{"formula": "Se2Si", "sg": "No. 140", "xc": "DFT-LDA", "calculated band gap [eV]": 1.4, "experiment": "Se2Si (phase not stated): band gap 2.4 eV"}